First-principles data

Formula  Symmetry  System  Functional  Remark  Result
tetragonal LaPS4  I4_1/acd, no. 142  Cl_{S} defect, 32g site at (0.1, 0.11, 0.0)  r2SCAN+rVV10 with HSE06 band edges  -  E(0/+) - E_VBM 1.95 eV; E_CBM - E(0/+) 1.59 eV; E(-/0) - E_VBM 2.02 eV; E_CBM - E(-/0) 1.52 eV
alpha-quartz SiO2  P3221  C on O's site next to a vacancy of O  PBE0  C_O–v_O(+1) has rearranged away from the named sites; C_O–v_O(0) has rearranged away from the named sites  E(0/+) - E_VBM 4.12 eV
alpha-AgSbS2  C2/c, no. 15  V_{Ag} defect, Wyck. 4e, frac. coords [0, 0.49, 0.25]  r2SCAN with HSE06 band edges  -  E(-/+) - E_VBM 0.19 eV; E_CBM - E(-/+) 1.93 eV
rhombohedral BiScO3 (bismuth scandium oxide)  R3c, no. 161  Sn_{Bi} defect  DD-RSH-CAM  -  E(-/+) - E_VBM 2.91 eV; E_CBM - E(-/+) 1.97 eV
hexagonal Rb2ThF6 (rubidium thorium fluoride)  P-62m, no. 189  F_{i} defect  r2SCAN with HSE06 band edges  -  E(0/+) - E_VBM 1.16 eV; E_CBM - E(0/+) 7.56 eV; E(-/0) - E_VBM 2.18 eV; E_CBM - E(-/0) 6.54 eV
spinel ZnGa2O4  Fd-3m  interstitial O  HSE  further charges may be stable  E(0/+) - E_VBM 1.22 eV; E_CBM - E(0/+) 3.18 eV; E(-/0) - E_VBM 4.24 eV; E_CBM - E(-/0) 0.16 eV; E(2-/-) - E_VBM 4.26 eV; E_CBM - E(2-/-) 0.14 eV
tetragonal In2GeSe  I-42d, no. 122  N_{Ge} defect  HSE  further charges may be stable  E(0/+) - E_VBM 0.49 eV; E_CBM - E(0/+) 0.00 eV
spinel Y2MgS4  -  Mg_{Y} defect  r2SCAN with HSE06 band edges  -  E(-/0) - E_VBM 0.65 eV; E_CBM - E(-/0) 2.13 eV
cubic Sc2O3  Ia-3, no. 206  Zr_{Sc} defect  PBE0  -  E(-/+) - E_VBM 5.60 eV
Al8SbAs7  F-43m  Cr on Al's site, site 16e at 0.13 0.13 0.13  r2SCAN with HSE06 band edges  -  E(0/+) - E_VBM 0.42 eV; E_CBM - E(0/+) 1.23 eV; E(-/0) - E_VBM 1.22 eV; E_CBM - E(-/0) 0.44 eV
rock-salt MgO  -  Li_{i} defect  r2SCAN with HSE06 band edges  -  E(0/+) - E_VBM 6.49 eV; E_CBM - E(0/+) 0.05 eV
SiSeS  C2/m  Al on Si's site  HSE  further charges may be stable  E(-/0) - E_VBM 0.63 eV; E_CBM - E(-/0) 2.51 eV